DFT results

crystal; system; theory; remark; infrared band strength per cell for out-of-plane polarisation [km/mol]
Si(001)-2×1 surface without adsorbates; band of the umbrella of CH3 bonded to Si (one mode per cell) at the reacting site after the step SiH3CH3(g) → SiH2CH3* + H* (at the two atoms of one dimer (bare Si and bare Ge)), 2.4 nm² cell; rev-vdW-DF2; "not checked against measurements; the product may have lower forms"; 0.2
low-cristobalite SiO2(101) (NH2 coverage: 4.9 nm⁻²); "band of the twist of NH2 bonded to Hf and Si (mixed with the rock of NH2 bonded to Hf and Si; one mode per cell) at the reacting site after the step N-H* + Hf(NEtMe)4 → N-Hf(NEtMe)3* + HNEtMe, 1.6 nm² cell"; rev-vdW-DF2; "not checked against measurements; one of several forms of this termination; the product may have lower forms"; 4.5